First-principles data

compound & symmetry & system & theory & remark & result \\
\hline
MoIr & P4/mmm, no. 123 & (101) facet, 8.9 Å thick & r²SCAN+D3(BJ)-ATM & - & density of states within about 0.2 eV of the Fermi energy 0.788 states/eV per atom \\
La₆RhZn₂ & P-62m, no. 189 & neutral Zn vacancy, 27-atom supercell, elemental reference states & r2SCAN & - & energy of formation 1.12 eV \\
Sr₄HfO₆ & R-3c, no. 167 & neutral Hf vacancy, 44-atom supercell, elemental reference states & PBEsol & - & energy of formation 14.27 eV \\
Mg₂Mn₂Te₃Se & Fmm2, no. 42 & - & PBEsol & not the ground state & K_0 43 GPa \\
L10 VPt & - & (110) facet, 13.2 Å thick & r²SCAN+SOC & - & work function 4.75 eV \\
ScPtNiSn & F-43m, no. 216 & neutral Ni-on-Sn antisite defect, periodic cell with 32 atoms & r2SCAN & - & density of states within about 0.4 eV of the Fermi energy 0.587 states/eV per atom \\
HfTaS₂Te₂ & P3m1, no. 156 & neutral Hf-on-Ta antisite defect, periodic cell with 24 atoms & r²SCAN+D3(BJ)-ATM & - & density of states within about 0.4 eV of the Fermi energy 0.400 states/eV per atom \\
Ti₅In₂Sb & I4/mmm, no. 139 & (100) facet, 10.4 Å thick & r2SCAN & - & work function 4.12 eV \\
Cs₂TeCl₄Br₂ & I4/mmm, no. 139 & (101) facet, 12.2 Å thick & N12-SX & - & ionisation energy 6.26 eV \\
SrSnS2F & P4/nmm & (100) surface, 3.9 Å film & r²SCAN+SOC & - & theoretical band gap E_g 0.00 eV \\
AlSbSe₄ & C2/m, no. 12 & neutral Al vacancy, periodic cell with 36 atoms & r²SCAN+D3(BJ) & - & density of states within about 0.4 eV of the Fermi energy 0.274 states/eV per atom \\
LaAuO & P4/nmm, no. 129 & - & LDA & doubtful: it includes the strain energy of another functional's geometry & heat of formation -2.32 eV per atom \\
InGaAl2P4 & R3m & Si substituting for P (next to 3 Al and 1 Ga), 1 in 16 & r2SCAN & doubtful: the moment doesn't fit the electron count, so bands are partly filled on this k-mesh & total magnetic moment per cell 0.567 μ_B; largest local spin magnetic moment μ_spin 0.109 μ_B \\
Mn4Al13Si4 & I-4m2 & Fe substituting for Mn, 1 in 8 & r2SCAN & doubtful & doped-site bond distance d_avg, averaged over the 6 nearest neighbours 2.360 Å \\
TiIrPt2 & P4/mmm & Ni substituting for Pt, 1 in 16 & r²SCAN+rVV10 & - & ΔE_sub 0.53 eV \\
ThCrS₃ & Pnma, no. 62 & (001) facet, 11.7 Å thick & TM & not the ground state; doubtful: it includes the strain energy of another functional's geometry & surface energy 0.85 J/m² \\